Computed values

- W(110) (clean surface), reaction SiMe3(NHSiMe3) → Si2C5H16N* + CH3* (SiMe3(NHSiMe3) = hexamethyldisilazane), 1.13 nm² cell, gas at 10 Pa: transition-state theory on optB88-vdW//r2SCAN+rVV10 (remark: r2SCAN+rVV10 missed its lab check on sticking probabilities; with estimated vibrations) lg(k/s⁻¹) for the reaction starting from the adsorbed state, 250 °C 6.7
- a-TiO2 (4.1 OH/nm²), reaction O-[C4H12NSi]* + Ti(NMe2)4 → O-Ti(NMe2)3* + [C4H12NSi]NMe2* (Ti(NMe2)4 = tetrakis(dimethylamido)titanium) at a full inhibitor layer of bis(dimethylamino)dimethylsilane (bound by SiMe2(NMe2)2 + H* → SiC4H12N* + C2H7N; 2.0 per nm²), less one molecule per cell,, 1.46 nm² cell, gas at 10 Pa: transition-state theory on rev-vdW-DF2//r2SCAN+rVV10 (remark: not checked against measurements; from a constrained structure, not a true saddle; one patch of a glass that a learned potential made; the true top may be higher; with estimated vibrations) lg(k/s⁻¹) for the reaction starting from the adsorbed state, 250 °C -4.6
- Co(0001) (clean surface), reaction Mo(MeCp)(CO)2(NO) → Mo(MeCp)(CO)2* + NO* (Mo(MeCp)(CO)2(NO) = dicarbonyl(methylcyclopentadienyl)(nitrosyl)molybdenum), 0.84 nm² cell, gas at 10 Pa: transition-state theory on optB88-vdW//r2SCAN+rVV10 (remark: r2SCAN+rVV10 missed its lab check on sticking probabilities; a higher saddle may lie on the way; other bonds change too; with estimated vibrations) lg(k/s⁻¹) for the reaction starting from the adsorbed state, 250 °C 9.9
- amorphous SiO2 with 4.1 OH per nm², reaction O-[C4H12NSi]* + Zr(NMe2)4 → O-Zr(NMe2)3* + [C4H12NSi]NMe2 (Zr(NMe2)4 = tetrakis(dimethylamido)zirconium) at a full inhibitor layer of bis(dimethylamino)dimethylsilane (bound by SiMe2(NMe2)2 + H* → SiC4H12N* + C2H7N; 2.1 per nm²), less one molecule per cell,, 1.45 nm² cell, gas at 10 Pa: transition-state theory on optB88-vdW//r2SCAN+rVV10 (remark: not checked against measurements; one patch of a glass that a learned potential made; the reference layer relaxed to a lower form; the slab has a lower form; with estimated vibrations) lg(k/s⁻¹) for the reaction starting from the adsorbed state, 250 °C -4.4